We ran PBE0-D3(BJ)//ωB97X-D3(BJ) on the gas-phase dissociative ionization e⁻ + Hf(NH2)2(NMe2) → Hf(NH2)(NMe2) + NH2⁺ + 2 e⁻ (remark: not checked against measurements) and found that its thermochemical threshold energy at 0 K is 15.45 eV.

We ran ωB97M-V//ωB97X-D3(BJ) on gaseous SnH(OH)3 (name: hydridotrihydroxotin) and found that its change in the cation's energy on relaxing from the neutral's geometry is -1.00 eV.

When N on Se's site in free-standing monolayer 1T-SnSe2 is calculated with dielectric-dependent range-separated hybrid r2SCAN, the highest stable charge is 1 e and the lowest stable charge is -1 e.

When an O atom (bonded to 1 In and 2 Ga; 2.54 Å from the defect) at an O vacancy (charge 0; the missing O was bonded to 2 In and 2 Ga; nearest metals In at 1.9 Å, Ga at 2.2 Å, In at 2.3 Å, Ga at 2.4 Å and In at 2.9 Å) in amorphous In-Ga-Zn-O (In:Ga:Zn = 3:2:1) is calculated with LAK on r2SCAN geometries (remark: such values missed their lab check; a learned potential made the glass), the quadrupole coupling C_Q of ¹⁷O is 3.55 MHz.

When Si(110) bearing one H per top Si atom, following adsorption of 1.6 H per nm² (1.25 nm² cell) is calculated with r2SCAN+rVV10 (remark: a rebuilt layer, which a real surface needn't reach), the number of broken back bonds in the cell is 1.

We ran GGA-PBEsol on W_i migration in hexagonal lanthanum(III) oxide (path: the lowest for long-range travel within one plane, charge +2) (remark: not checked against measurements) and found that its migration barrier is 2.77 eV, its migration volume (positive if pressure raises the barrier) is 27.5 Å³, its slope of the migration barrier with tensile biaxial strain in the (001) plane is 32 meV/%, its slope of the migration barrier with tensile strain under uniaxial stress along [100] (minimum over orientations) is -115 meV/% and its slope of the migration barrier with tensile strain under uniaxial stress along [100] (maximum over orientations) is 78 meV/%.

When Y at the Mo position (Y_Mo) in 2H-molybdenum(IV) sulfide (P63/mmc) is calculated with r2SCAN+rVV10 with HSE06 band edges (remark: a charge may not be stable; less sure for a partly filled d or f shell; this method missed its lab check), the transition level above valence band (-2/-3) is 1.43 eV and the transition level below conduction band (-2/-3) is 0.05 eV.

When SiFN(CH3)2 on δ-Ni2Si(100), Ni-terminated, in the b < a < c axis setting is calculated with rev-vdW-DF2 (remark: this method missed its lab check), the formation energy (against CH4(g), NH3(g), SiH4(g), HF(g) and H2(g)) is -1.49 eV.

We ran r²SCAN on a Zn atom (bonded to 5 O; 2.82 Å from the defect) at interstitial H (charge -1; as a hydroxyl; nearest metals Zn at 2.3 Å, In at 2.5 Å, In at 2.8 Å, Zn at 2.8 Å and Ga at 3.1 Å) in amorphous In-Ga-Zn-O (In:Ga:Zn = 1:1:2) (remark: such values missed their lab check; a learned potential made the glass; it may ionize in a larger cell; metals trap two of the electrons, and in HSE06 such forms are almost never as stable as charge +1; includes a lasting rearrangement of the glass) and found that its quadrupole coupling C_Q of ⁶⁷Zn is 15.7 MHz and its field-gradient asymmetry η is 0.79.

We ran RPBE-D3//r2SCAN+rVV10 on atomic H adsorbed on amorphous Si2N2O with 1.7 NH2, 3.4 OH and 3.4 NH per nm² (coverage 0.85 per nm²) (remark: not checked against measurements; one small patch, and a learned potential made the glass; the surface is metastable, as it has a lower form) and found that its adsorption energy (negative if bound) is -0.11 eV and its adsorption energy (against half a free H2 molecule) is 2.18 eV.

We ran r²SCAN on the N–C complex (N_O–C_O) in monoclinic hafnium dioxide (charge +2, at a 3-fold site of O, C1 symmetry, local vibrational mode: the only one, mainly a stretch of N-C) (remark: its lab check passed, but had no case like this) and found that its isotope shift of the harmonic wavenumber (¹⁵N in place of ¹⁴N at the defect's N) is -26.1 cm-1 and its isotope shift of the harmonic wavenumber (¹³C in place of ¹²C at the defect's C) is -36.4 cm-1.

We ran RPBE on rescaled rev-vdW-DF2 geometries on subsurface N interstitial in Ir(111) (the most weakly bound atom of an adsorbed layer of 5.2 N atoms/nm² (3 per cell), with the others left on the surface, most stable site up to 2.15 Å deep) (remark: the same calculation in rev-vdW-DF2 missed its lab check on pure metals; reference state: metastable, as a structure with two adatoms bonded lies lower) and found that its energy relative to N on the surface is 1.85 eV.

When the reaction Ti(N(CH3)2)2* → Ti(CH3NCH2)(N(CH3)2)* + H* on Si-terminated TiSi(210) (axes b < c < a) is calculated with r2SCAN+rVV10//rev-vdW-DF2 (remark: this method puts whole depositions too far uphill), the reaction energy (each species adsorbed separately) is 0.10 eV.

We ran TASK on hydrogen interstitial close to the amorphous HfO2/amorphous SiO2 interface (0.5 Å into the amorphous SiO2 from interface 2, bonded to 1 O at charge +1, bonded to 1 Si at charge -1) (remark: one site in one model; shallow levels aren't counted) and found that its stable charge with the Fermi level at the VBM of amorphous HfO2 is 1 e and its stable charge with the Fermi level at the CBM of amorphous HfO2 is -1 e.

When the reaction cyclo[CH2CH2CHCHCH]* → CpH* + H* on Sc/Si-terminated ScSi(010) (axes c < a < b) is calculated with harmonic transition-state theory on r2SCAN+rVV10//rev-vdW-DF2 (remark: the same calculation in rev-vdW-DF2 missed its lab check on barriers; the barrier may be too low, as DFT didn't follow the whole path), the log10 of the forward rate constant in s⁻¹ (200 °C) is 4.3, the log10 of the forward rate constant in s⁻¹ (300 °C) is 5.7, the log10 of the forward rate constant in s⁻¹ (400 °C) is 6.7 and the log10 of the backward rate constant in s⁻¹ (300 °C, per site at unit coverages) is 5.8.

When interstitial O in a non-crystalline In-Ga-Zn mixed oxide (In:Ga:Zn = 1:3:6 by moles of metal) (at a site where it rests at charge 0 as a peroxide ion, with O bonded to Ga at 1.94 Å, Ga at 1.97 Å, Zn at 2.35 Å, and O bonded to Zn at 2.06 Å, Zn at 2.32 Å, Zn at 2.49 Å) is calculated with DD-PBE0 (remark: a learned potential made the glass; not checked against measurements, and a related check on crystals missed; one site in one model), the transition level below conduction band (0/-2) is 1.87 eV and the transition level above valence band (0/-2) is 1.56 eV.

We ran HSE on Hg at the Si position (Hg_Si) in 4H-carborundum (on the hexagonal site of Si, net spin 3 μB at charge +1 and 2 μB at charge 0) and found that its transition level above valence band (+1/0) is 0.53 eV and its transition level below conduction band (+1/0) is 2.61 eV.

We ran harmonic transition-state theory on RPBE//rev-vdW-DF2 on RuO(C6H6)(a) → RuO(a) + C6H6(a) on the ruthenium (10-11) surface (remark: close to its periodic image, so may depend on the cell's size) and found that its log10 of the forward rate constant in s⁻¹ (200 °C) is 8.7, its log10 of the forward rate constant in s⁻¹ (300 °C) is 9.3, its log10 of the forward rate constant in s⁻¹ (400 °C) is 9.8 and its log10 of the backward rate constant in s⁻¹ (300 °C, per site at unit coverages) is 7.6.

When CH2CHCCH adsorbed on Al-terminated theta-CuAl2(001) is calculated with rev-vdW-DF2 (remark: this method missed its lab check on binding energies), the harmonic free energy of adsorption at 10 Pa (200 °C) is -1.21 eV, the harmonic free energy of adsorption at 10 Pa (300 °C) is -0.91 eV and the harmonic free energy of adsorption at 10 Pa (400 °C) is -0.61 eV.

We ran HSE06 on r2SCAN geometries on an O atom (neighbours Zn at 1.90 Å (which has 4 O), Zn at 1.92 Å (4 O), Zn at 1.95 Å (3 O), Zn at 2.07 Å (4 O); 3.65 Å from the defect) at an O vacancy holding one H (charge 0; as H on metal; the missing O was bonded to 1 Ga and 3 Zn; nearest metals Ga at 1.8 Å, Zn at 2.1 Å, Zn at 2.2 Å, Zn at 3.0 Å and Ga at 3.3 Å) in amorphous gallium-zinc oxide (1:2 Ga:Zn) (remark: not checked against measurements; a learned potential made the glass; this form is never the stable one in HSE06) and found that its isotropic ¹⁷O hyperfine coupling is -41.4 MHz, its principal ¹⁷O hyperfine value (smallest in size) is -33.1 MHz, its principal ¹⁷O hyperfine value (middle in size) is -33.5 MHz and its principal ¹⁷O hyperfine value (largest in size) is -57.6 MHz.

We ran r2SCAN on r2SCAN+rVV10 geometries on a Cl atom (in ClHSi; bonded to Si; accepting 2 H bonds from N) of the adsorbed product of the step N-H* + N-SiHCl2* → (N)2SiHCl* + HCl (earlier: SiHCl3 binds at N-H and loses Cl as HCl) on β-Si3N4(0001) surface with 6.0 NH2 and 6.0 NH groups per nm² (coverage 0.67 per nm²) (remark: the product may have lower forms) and found that its Bader charge of Cl (ground state) is -0.79 e, its Bader charge of Cl (with the core hole, counting its charge) is 0.00 e and its adsorbate's gain of Bader electrons with the core hole (which overstates the charge transfer) is 0.22.

We ran r2SCAN+rVV10 on a T-phase (P42/nmc) ZrO2 (100) film with 8 layers of metal ions and vacuum on both sides (indexed on a 3.6 × 3.6 × 5.2 Å cell, with 3 × (O replaced by 2 F) on each face per 37 Å² cell) (remark: not checked against measurements; it may have no barrier to the lower form; only metastable) and found that its spacing between cation layers 7 and 8 (counted from the face with the higher vacuum level) is 1.719 Å.

We ran optB88-vdW//rev-vdW-DF2 on adsorbed F atom on Co(0001) (remark: the same calculation in rev-vdW-DF2 missed its lab check on binding energies) and found that its harmonic free energy of adsorption at 10 Pa (200 °C) is -3.37 eV, its harmonic free energy of adsorption at 10 Pa (300 °C) is -3.16 eV and its harmonic free energy of adsorption at 10 Pa (400 °C) is -2.96 eV.

We ran r2SCAN+rVV10 on BuSH adsorbed on amorphous SiO2 with 4.1 F per nm² (coverage 0.69 per nm², intact) (remark: one small patch, and a learned potential made the glass; the surface is metastable, as it has a lower form) and found that its shortest nonbonded distance from adsorbate S to surface O is 3.12 Å.

We ran r2SCAN+rVV10 on In,Nb-codoped polar orthorhombic ZrO2 (Pca2₁) with 3.12% In and 3.12% Nb on the cation sites (stress-free, one quasi-random Zr30InNbO64 cell) and found that its effective coordination number of In is 6.6, its mean bond length of In is 2.201 Å, its effective coordination number of Zr is 6.7, its mean bond length of Zr is 2.146 Å, its effective coordination number of Nb is 6.4 and its mean bond length of Nb is 2.043 Å.

When the gas-phase reaction BBr3(NMe3) → BBr3 + NMe3 is calculated with a collision-limit estimate on PBE0-D3(BJ) (remark: not checked against measurements), the log10 of an upper bound on the high-pressure rate constant in s⁻¹ (200 °C) is 4.6, the log10 of an upper bound on the high-pressure rate constant in s⁻¹ (300 °C) is 7.1 and the log10 of an upper bound on the high-pressure rate constant in s⁻¹ (400 °C) is 8.9.

When an O atom (bonded to 2 In, 1 Ga and 1 Zn at 1.89 to 2.33 Å) in amorphous phase of InGaZnO4 (270 K/ps quench) (defect-free, quenched sample 4) is calculated with r²SCAN (remark: such values missed their lab check; a learned potential made the glass), the quadrupole coupling C_Q of ¹⁷O is 3.15 MHz and the field-gradient asymmetry η is 0.14.

We ran r2SCAN + Landauer transport on the Al-on-Rh point defect in the 52.2° asymmetric (3 -4 0)//(2 -11 10) Σ75 grain boundary of RhAl (CsCl structure) (lowest arrangement found, 6.01 antisite atoms per nm²) (remark: this method missed its lab check on pure metals' clean boundaries) and found that its specific resistance is 4.86 fΩ m², its mean electron reflection probability (incident from the (3 -4 0) grain) is 67.1 %, its mean electron reflection probability (incident from the (2 -11 10) grain) is 66.9 % and its Landauer conductance per area is 0.1380 ×10¹⁵ S/m².

When diethyl sulfide adsorbed on clean (110) surface of tungsten (1.13 nm² cell) is calculated with transition-state theory on optB88-vdW//r2SCAN+rVV10 (remark: not checked against measurements), the Arrhenius activation energy of molecular desorption (250 °C) is 2.03 eV, the log10 of the rate constant of molecular desorption in s⁻¹ (150 °C) is -6.8, the log10 of the rate constant of molecular desorption in s⁻¹ (250 °C) is -2.1, the log10 of the rate constant of molecular desorption in s⁻¹ (350 °C) is 1.0 and the log10 of the rate constant of molecular desorption in s⁻¹ (450 °C) is 3.2.

When the beryllium–sulfur neutral-atom pair in isolation (lowest electronic state found, relative to the separate atoms) is calculated with scalar-relativistic MP2 (remark: not checked against measurements; less sure, as one determinant describes the pair poorly), the interaction energy (0.07 Å apart) is 8350.9 eV.

When F⁻ production by DEA to gas-phase CrO2F with CrO2 as the neutral fragment is calculated with PBE0-D3(BJ)//ωB97X-D3(BJ) (remark: not checked against measurements; the double hybrid and the other functionals disagree), the thermochemical threshold energy at 0 K is 1.52 eV.

We ran B2GP-PLYP-D3(BJ)//ωB97X-D3(BJ) on gaseous CuF(NH2)⁺ (triplet, cation of: amidofluorocopper) (remark: the singlet is spin-contaminated, so the true gap is probably about twice this; a ground state's spin is unsure) and found that its electronic energy of the singlet relative to the triplet is 0.03 eV.